First-principles data

| compound | system | theory | remark | result |
|---|---|---|---|---|
| polar o-phase of Hf0.5Zr0.5O2 (Pca2_1) with Sn substituting 6.25% of the cations and 1.56% of the O sites left vacant without charge compensation | stress-free, Hf15Zr15Sn2O63 SQS supercell, one configuration | DFT (r2SCAN) | not checked against measurements | direction-averaged clamped-strain static permittivity 24.2; direction-averaged optical permittivity 4.95; ε_aa(0) at fixed strain, a being the long axis 20.7; strain-clamped static dielectric constant ε_bb 25.6; static dielectric constant along the polar c axis at fixed strain 26.1 |
| transformation of HF plus GeHF2(GeH3) into GeHF3 plus GeH4 under aqueous conditions | solutes in molecular (undissociated) form, 1 M in pure water, implicit solvation only | LC-ωPBE-D3(BJ)/SMD//B3LYP-D4 | checked against only a few measurements; the continuum hydrates HF too weakly | reaction free energy at 25 °C -25.2 kJ mol⁻¹ |
| the aqueous cleavage of the Ge-Si bond of Ge(SiH3)2(OH)-SiH3 (a cluster model of SiGe) by F⁻ | 3 further explicit waters, etchant at 1 mol/L, an alternative to the lowest path found, direct path with no adduct | ωB97M-V/SMD//B3LYP-D4 | this method missed its lab check; rough, as a constrained structure stands in for a saddle; ωB97M-V's barriers for Ge and SiGe are far above those from measured etch rates | overall free-energy barrier ΔG‡ (25 °C, largest climb from the reactants or any earlier minimum) 142.2 kJ mol⁻¹ |
| a free-standing (100) film of 6 cation layers cut from rutile (P42/mnm) SnO2 | 2×1 cell, with 1 NH3 taken up on each face per 30 Å² cell | r2SCAN on r2SCAN+rVV10 geometries | not checked against measurements | surface energy (mean of both faces, relative to the crystal and free NH3 at 0 K) 0.57 J/m2; total energy minus the energies of bulk rutile (P42/mnm) and isolated NH3 at 0 K 180.8 meV per cation; E_ads per NH3 on the clean slab (negative if exothermic) -1.671 eV |